With SevenNet-0 (machine-learned potential), we obtain for Ru₂CaSrO₆ [I4̄2m] (+1% uniaxial strain along [100]) a total energy per atom referenced to zero strain of 0.403 meV/atom and a uniaxial stress (tension positive) of 1.088 GPa.

With MACE-MPA-0 (machine-learned potential), we obtain for WTaN₂ [Pmm2] (-0.75% biaxial strain in the (001) plane) a total energy per atom referenced to zero strain of 2.597 meV/atom and a ⟨σ∥⟩ (tension positive) of -5.432 GPa.

With DFT (LDA), we obtain for GeBi₂Sb₂Te₇ [P3̄m1] (+3% biaxial strain in the (0001) plane, other dimensions held) a total energy per atom referenced to zero strain of 18.66 meV/atom and a ⟨σ∥⟩ (tension positive) of 2.979 GPa.

Calculations on zinc-blende BP [F-43m] (-1.5% biaxial strain in the (001) plane) with DFT (PBEsol) yield a total energy per atom referenced to zero strain of 6.628 meV/atom and a ⟨σ∥⟩ (tension positive) of -6.151 GPa.

With DFT (r2SCAN), we obtain for AuIn2Sn2Sb [R3m] (+2.4% biaxial strain in the (0001) plane) (remark: doubtful) a total energy per atom referenced to zero strain of 6.083 meV/atom.

Calculations on Ge2N2O [Cmc21] (+1.2% biaxial strain in the (100) plane) with MACE-MPA-0 (machine-learned potential) yield a total energy per atom referenced to zero strain of 2.240 meV/atom and a ⟨σ∥⟩ (tension positive) of 2.078 GPa.

With DFT (PBEsol), we obtain for KSrCO3F [P-6m2] (+1.5% uniaxial strain along [0001]) a total energy per atom referenced to zero strain of 0.873 meV/atom and a uniaxial stress (tension positive) of 1.407 GPa.

With DFT (r2SCAN), we obtain for Sn₃SeTe₂ [C2/m] (+1.6% uniaxial strain along [010], other dimensions held) a total energy per atom referenced to zero strain of 1.869 meV/atom and a uniaxial stress (tension positive) of 1.226 GPa.

Calculations on TiZrBa₂O₆ [P4/mmm] (+2.4% uniaxial strain along [100]) with PET-OMAD-S (machine-learned potential) yield a total energy per atom referenced to zero strain of 5.940 meV/atom and a uniaxial stress (tension positive) of 5.792 GPa.

Calculations on Ga₅P₂Bi₃ [Imm2] (-1.5% biaxial strain in the (100) plane) with DFT (PBE) yield a total energy per atom referenced to zero strain of 4.071 meV/atom and a ⟨σ∥⟩ (tension positive) of -1.484 GPa.

With SevenNet-l3i5 (machine-learned potential), we obtain for Cu2InGaSe4 [I-42m] (+2.25% uniaxial strain along [001], other dimensions held) a total energy per atom referenced to zero strain of 2.776 meV/atom and a uniaxial stress (tension positive) of 1.651 GPa.

With PET-OMAD-S (machine-learned potential), we obtain for Zr2PtNi [Amm2] (+0.75% biaxial strain in the (001) plane) a total energy per atom referenced to zero strain of 1.111 meV/atom and a ⟨σ∥⟩ (tension positive) of 1.322 GPa.

With PBE+D3(BJ), we obtain for ZnSiN₂ [R3m] (+1.6% biaxial strain in the (0001) plane, other dimensions held) a total energy per atom referenced to zero strain of 6.992 meV/atom and a ⟨σ∥⟩ (tension positive) of 6.628 GPa.

With DFT (r2SCAN), we obtain for AlRu₅Ta₂Ti₂ [Amm2] (-1% uniaxial strain along [001]) a total energy per atom referenced to zero strain of 1.488 meV/atom and a uniaxial stress (tension positive) of -3.013 GPa.

With DFT (r2SCAN), we obtain for Cd5S4Se [Cm] (+3% biaxial strain in the (010) plane, other dimensions held) (remark: doubtful) a total energy per atom referenced to zero strain of 16.86 meV/atom.

Calculations on Cd4TeSSe2 [P3m1] (+1.5% biaxial strain in the (0001) plane) with DFT (PBEsol) yield a total energy per atom referenced to zero strain of 2.882 meV/atom and a ⟨σ∥⟩ (tension positive) of 1.162 GPa.